First-principles data

The (0 0 1) facet of Ti2NbN3 (space group Immm, orthorhombic) (4.6 Å film) was studied in MACE-MPA-0 (machine-learned potential), where its surface energy per unit area equals 2.6 J/m2.
Within DFT (PBEsol), the (0 0 1) facet of TaW2 (space group Fmmm, orthorhombic) (6.7 Å film) is found to have a surface energy per unit area of 3.6 J/m2.
Within DFT (PBEsol), the (10-10) facet of wurtzite BeO (4.7 Å film) is found to have a surface energy per unit area of 1.2 J/m2.
Within DFT (PBEsol), the (110) surface of zinc-blende GaP (space group F-43m) (15.4 Å film) is found to have a surface energy per unit area of 0.9 J/m2. Experimentally, it has a surface energy of 1.9 J/m² (zinc-blende, (110) face).
The (110) surface of Ti2CN (space group P4/mmm) (10.7 Å film) was studied in MACE-MPA-0 (machine-learned potential), where its surface energy per unit area equals 1.9 J/m2.
Within WC, the (100) surface of Co2ZrSi2 (space group I4/mmm) (3.7 Å film) (remark: doubtful: it includes the strain energy of another functional's geometry) is found to have a surface energy per unit area of 2.8 J/m2.
The (1 1 0) facet of ordered Mg0.6Zn0.4O (space group I4/mmm, tetragonal) (8.6 Å film) was studied in PBE+D3+U (remark: doubtful: it includes the strain energy of another functional's geometry), where its surface energy per unit area equals 1.2 J/m2.
The (0 0 1) facet of LuNbO4 (space group P2/c, monoclinic) (7.8 Å film) was studied in r2SCAN+rVV10 (remark: doubtful: it includes the strain energy of another functional's geometry), where its surface energy per unit area equals 1.3 J/m2.
Within DFT (r2SCAN), the (001) surface of CoFe (space group Imma) (11.9 Å film) (remark: doubtful: it includes the strain energy of another functional's geometry) is found to have a surface energy per unit area of 2.5 J/m2.
Within PET-OMat-S (machine-learned potential), the (10-10) facet of BaZnO2 (space group P3121, trigonal) (6.8 Å film) is found to have a surface energy per unit area of 0.7 J/m2.
The (10-10) surface of HfN (space group P63/mmc) (10.8 Å film) was studied in DFT (PBEsol), where its surface energy per unit area equals 2.4 J/m2.
The (11-20) facet of NaTaN2 (space group R-3m, rhombohedral) (6.2 Å film) was studied in DFT (PBEsol), where its surface energy per unit area equals 1.5 J/m2.
Within vdW-DF-cx, the (001) surface of CoGa2 (space group P4/mmm) (11.4 Å film) (remark: doubtful: it includes the strain energy of another functional's geometry) is found to have a surface energy per unit area of 1.4 J/m2.
The (0 0 1) facet of CoCu (space group P2/m, monoclinic) (12.1 Å film) was studied in DFT (r2SCAN) (remark: doubtful: it includes the strain energy of another functional's geometry), where its surface energy per unit area equals 1.8 J/m2.
The (11-20) surface of Ga5As2Sb3 (space group R3m) (4.2 Å film) was studied in DFT (PBE) (remark: doubtful: it includes the strain energy of another functional's geometry), where its surface energy per unit area equals 0.3 J/m2.
Within DFT (PBEsol), the (110) surface of Heusler Co2MnGa (space group Fm-3m) (4.0 Å film) is found to have a surface energy per unit area of 2.4 J/m2.
The (001) surface of Ru2Ir (space group C2/m) (6.2 Å film) was studied in PET-OMAD-S (machine-learned potential), where its surface energy per unit area equals 3.3 J/m2.
Within PET-OMAD-S (machine-learned potential), the (11-20) facet of LiAlS2 (space group R3m, rhombohedral) (5.7 Å film) is found to have a surface energy per unit area of 0.5 J/m2.
Within SCAN, the (11-20) facet of SnGe4STe4 (space group R3m, rhombohedral) (8.4 Å film) (remark: doubtful: it includes the strain energy of another functional's geometry) is found to have a surface energy per unit area of 0.3 J/m2.
The (1 0 0) facet of ordered TiSi0.5Ge0.5 (space group C2/m, monoclinic) (11.1 Å film) was studied in WC (remark: doubtful: it includes the strain energy of another functional's geometry), where its surface energy per unit area equals 1.2 J/m2.
The (1 1 0) facet of PtAl (space group P4/mmm, tetragonal) (13.7 Å film) was studied in PET-OMat-S (machine-learned potential), where its surface energy per unit area equals 0.8 J/m2.
The (0 1 0) facet of HfVSi4 (space group Amm2, orthorhombic) (7.1 Å film) was studied in DFT (PBE), where its surface energy per unit area equals 1.6 J/m2.
Within DFT (PBE), the (11-20) facet of TiAl (space group P-6m2, hexagonal) (4.3 Å film) (remark: doubtful: it includes the strain energy of another functional's geometry) is found to have a surface energy per unit area of 1.5 J/m2.
Within DFT (PBE), the (1 1 0) facet of IrTe2 (space group C2/m, monoclinic) (9.3 Å film) is found to have a surface energy per unit area of 0.9 J/m2.